Calculated properties

InGaZnO4 (IGZO) (P2/m), (Sn_Ga + W_In) complex, with its cations ordered, on the In site with 6 O neighbours at a mean 2.19 Å, net spin 1 μB at charge +3 and 2 μB at charge +2; DFT-r2SCAN (remark: the same atoms are lower as another defect; the pair isn't bound at some charges; such values missed their lab check); relaxation energy (charge +3, from the geometry of charge +2) 0.84 eV; Huang Rhys factor (charge +3, from the geometry of charge +2) 22; effective phonon energy (charge +3, along the +3/+2 configuration coordinate) 31 meV; effective phonon energy (charge +2, along the +3/+2 configuration coordinate) 29 meV; emission width at 0 K (hole capture at charge +2) 0.44 eV
hafnium-doped, cation-deficient Al0.75Sc0.25N, hexagonal BN-like polymorph with planarity enforced, 6.25% dopant and 2.08% compensating vacancies on cation sites, clamped to the wurtzite phase's (0001) plane at +2% biaxial strain, one quasi-random Al32Sc12Hf3N48 cell; HSE06 on r²SCAN+rVV10 geometries (remark: not checked against measurements); energy relative to the wurtzite film 99.6 meV per formula unit
H3O⁺-assisted Si–O scission of Si(NH2)2(OH)-OSiH3 (SiON cluster model) by H3PO4 in water, 3 further explicit waters, etchant at 1 mol/L, its parts already together, associative path; ωB97M-V/SMD//B3LYP-D4 (remark: this method missed its lab check; probably overstates the barrier, as another protonated group would leave first); Gibbs energy barrier at 25 °C (largest rise from the reactants or any minimum reached first) 45.6 kJ/mol; log10 of the Eyring rate per bond in s⁻¹ (25 °C, 1 mol/L of preassociated etchant) 4.8
a Si vacancy near the interface of SiO2 on Si(001) (model 3), 2.1 Å into the Si from interface 1, at a site bonded to 4 Si; DFT-HSE06 (remark: one site in one model; the defect moves or rebonds away from this site; includes a wider rearrangement of the stack; its rebonding leaves an atom further out short of a bond; this method missed its lab check; includes rebonding); vertical level above valence band of Si (charge +1 to 0) 1.22 eV; relaxation energy after the vertical transition (charge +1 to 0) 0.76 eV; mass-weighted displacement ΔQ between the charge states (+1/0) 10.8 amu^½ Å
bare MgO film surface, (100) orientation, reaction TiCl4 → TiCl3* + Cl* (dissociative adsorption), 1.41 nm² cell; HSE06-D3(BJ)//r²SCAN+rVV10 (remark: not checked against measurements); adsorption energy before reaction (negative if bound) -2.84 eV; reaction energy (from the separated reactants to the product, at the best site found) -1.08 eV
O-covered Ni2Al3(10-11) surface with Al termination (atomic O adlayer), 1.21 nm² cell; r²SCAN+rVV10//rev-vdW-DF2 (remark: not checked against measurements; the surface itself rearranges; may be far too high, as forms that rebuild the surface were set aside); mean formation energy per adsorbate (13.2 per nm², against O2(g)) -4.58 eV; mean formation energy per adsorbate (15.7 per nm², against O2(g)) -4.43 eV
reaction Rh(MeCp)(chd)* + O* → Rh(cyclo[C(CH2)CHCHCHCH])(chd)* + OH* on Rh(100), chd: 1,3-cyclohexadiene; harmonic transition-state theory on r²SCAN+rVV10//rev-vdW-DF2 (remark: the same calculation in rev-vdW-DF2 missed its lab check on barriers; an adsorbate's ring lies on the surface, and has nearly left its metal); log10 of the backward rate constant in s⁻¹ (300 °C, per site at unit coverages) -22.6
gaseous AuCl3, name: gold trichloride; PBE0-D3(BJ)//ωB97X-D3(BJ); adiabatic electron affinity 4.45 eV
Si3N4 (silicon nitride), recoiling N atom, β-Si3N4 structure, on a threefold axis, bonded to 3 Si, 182-atom cell at 0 K, kicked about 3° off [10-10], 6° from pointing at a bonded neighbour, on a line that passes 0.2 Å from the Si atom 1.7 Å ahead, one trajectory after a recoil of 46.9 eV; HSE06 on r²SCAN geometries (remark: not checked against measurements); energy stored in the relaxed damage 8.45 eV
Cs_i in amorphous Si2N2O, charge +1, Fermi level at mid-gap, mean over cells' lowest sites; PBEsol on r²SCAN geometries (remark: not checked against measurements; a learned potential made the glass; the guest binds to a flaw of the glass in some cells; the glass settled further in some cells); solution energy (against bulk Cs) -0.94 eV; solution energy (against a free Cs atom) -1.71 eV
a regular Si-O bond near the interface of SiO2 on the polar faces of Al0.25Ga0.75N, 1.4 Å into the amorphous SiO2 from interface 2, the N face, (000-1), of Al0.25Ga0.75N against SiO2, total charge 0, reaction: Si-O + H2 → Si-H + H-O; r²SCAN+rVV10 (remark: one path at one site in one model; the bonds that change differ from those named; the products have a lower arrangement; not checked against measurements); energy of the final state relative to the neutral site alone and H2 in the gas 1.73 eV
AlN (aluminum nitride), (B_Al + N_i) complex, charge -1, Cs symmetry, local vibrational mode: the 2nd highest of 3; DFT-r2SCAN; isotope shift of the harmonic wavenumber (¹⁰B in place of ¹¹B at the defect's B) 9.1 cm-1; isotope shift of the harmonic wavenumber (¹⁵N in place of ¹⁴N at the defect's N) -7.9 cm-1; isotope shift of the harmonic wavenumber (¹⁵N in place of ¹⁴N at an N 1.49 Å from the defect's N) -13.0 cm-1
hexagonal lanthana (P-3m1), point defect Mn_La, charge +1, spin 3/2, about Cs symmetry, nucleus: O with 1 Mn at 1.79 Å and 3 La at 2.55 to 2.70 Å, 1.79 Å from the atom with the most spin, mean of 2 alike; DFT-HSE06 (remark: this charge is never the stable one); principal ¹⁷O hyperfine value (smallest in size) 10.1 MHz; principal ¹⁷O hyperfine value (middle in size) -10.3 MHz; principal ¹⁷O hyperfine value (largest in size) -14.0 MHz; core-polarization part of the isotropic ¹⁷O hyperfine coupling 1.77 MHz
alpha-cristobalite SiO2 (101) surface carrying 4.9 × 10¹⁴ single silanols/cm², band of the bend of OH bonded to Al and Si (one mode per cell) at the reacting site before the step Al-O-H* + Hf(NMe2)4 → Al-O-Hf(NMe2)3* + HNMe2 (earlier: AlMe3 monomer binds at O-H and loses Me as CH4, then H2O replaces the grafted group's Me with OH, releasing CH4 (twice)), 1.6 nm² cell; r²SCAN+rVV10 (remark: such values missed their lab check in r2SCAN+rVV10); harmonic wavenumber 1145 cm-1
gallium zinc oxide (amorphous, 5 Ga per 1 Zn), Ga atom (bonded to 5 O; to 4 O without the defect; 2.56 Å from the defect) at interstitial H (charge +1; as a hydroxyl; nearest metals Ga at 2.5 Å, Ga at 2.6 Å, Ga at 2.6 Å, Ga at 2.7 Å and Ga at 3.3 Å); DFT-r2SCAN (remark: such values missed their lab check; a learned potential made the glass; includes a lasting rearrangement of the glass); quadrupole coupling C_Q of ⁷¹Ga -13.2 MHz; field-gradient asymmetry η 0.53
reaction Pt(CH3)2(CO)2* → Pt(CH3)(CO)2* + CH3* on Si-terminated PtSi(011) (axes b < a < c) precovered with 3.8 N(CH3)2 per nm², 1.58 nm² cell; r²SCAN+rVV10//rev-vdW-DF2 (remark: the same calculation in rev-vdW-DF2 missed its lab check on clean surfaces' barriers); activation barrier from the adsorbed reactant 0.48 eV; energy of the transition state relative to the gas-phase reactant -0.71 eV; energy of the transition state less that on the clean surface, both relative to the gas 0.67 eV
Ge (germanium), (N_Ge + Vac_Ge) complex, at the measured lattice, charge -2, spin 1/2, about Cs symmetry, nucleus: Ge with 3 Ge at 2.48 to 2.53 Å, with the most spin, mean of 2 alike; r²SCAN on HSE06 geometries (remark: probably depends on the cell's size; sensitive to the k-mesh; the isotropic part lacks core polarization); isotropic ⁷³Ge hyperfine coupling a -173 MHz; axial ⁷³Ge hyperfine coupling b (A∥ = a + 2b) -6.31 MHz
rutile stannic oxide (P42/mnm), point defect Au_Sn, net spin 0 μB at charge +1 and 1 μB at charge 0; DFT-HSE06 (remark: the carrier changes its orbital on the way; such barriers missed their lab check, and real ones can be far lower); Marcus capture barrier (electron capture at charge +1) 0.01 eV; classical capture barrier from the configuration-coordinate curves (hole capture at charge 0) 0.14 eV; Marcus capture barrier (hole capture at charge 0) 0.12 eV
Ge_i near the HfO2/SiO2/Si0.75Ge0.25(001) interface (Si0.75Ge0.25 strained to Si), 2.3 Å into the amorphous SiO2 from interface 4, the lower (001) face of Si0.75Ge0.25 against SiO2, bonded to 3 O at charge +2, bonded to 1 H + 1 O + 1 Si at charge 0; HISS (remark: one site in one model; one charge is only metastable; the same calculation in HSE06 missed its lab check); transition level above valence band of Si0.75Ge0.25 (+2/+1) -0.03 eV
4H-silicon carbide, (N_C + Ti_Si) complex, 4H polytype, charge 0, spin 1/2, on the hexagonal site of C and the quasi-cubic site of Si, about Cs symmetry, nucleus: Si with 4 C at 1.85 to 1.91 Å, 3.22 Å from the atom with the most spin; r²SCAN on HSE06 geometries; net spin on the atom (in its Voronoi cell) 0.014 electrons
amorphous Al2O3 on amorphous InGa3Zn2O8, O atom (bonded to 2 Al at 1.74 to 1.82 Å and 1 Ga at 1.83 Å; 4.8 Å from the defect's centre; 0.2 Å into the amorphous Al2O3 from the interface) at an O vacancy (charge 0; 0.2 Å into the amorphous InGa3Zn2O8 from the interface) in a stack; HSE06 ΔSCF (remark: atoms' shifts narrowly missed their lab check; one small model of the interface); core-level O 1s binding-energy shift (relative to the mean line inside the amorphous Al2O3 without the defect) 0.04 eV
baddeleyite-type hafnia, (Ca_Hf + W_Hf) complex, charge -1, spin 1/2, about C1 symmetry, nucleus: W with 7 O at 1.90 to 2.22 Å, part of the defect and with the most spin; PBEsol on HSE06 geometries (remark: transition-metal guests' couplings missed their lab check; much of the isotropic part may be the PAW potential's error; the PAW potential made test molecules' isotropic parts too large; the orbital term is left out, and may be large; the isotropic part lacks core polarization); isotropic ¹⁸³W hyperfine coupling a -114 MHz
tetragonal (P42/nmc) Hf0.5Zr0.5O2 with Al on 3.12% of the cation sites, Gd on 3.12% of the cation sites and compensating vacancies on 1.56% of the O sites, stress-free, one quasi-random Hf15Zr15AlGdO63 cell; DFT-r2SCAN (remark: not checked against measurements; the tetragonal cell is distorted, and is tetragonal only on average); mean optical permittivity 4.80
CdTe (cadmium telluride), point defect In_Cd, with the pure elements as reservoirs; r²SCAN+rVV10 with HSE06 band edges (remark: not checked against measurements); formation energy with Fermi level in mid gap 0.11 eV; most stable charge with Fermi level in mid gap 1 e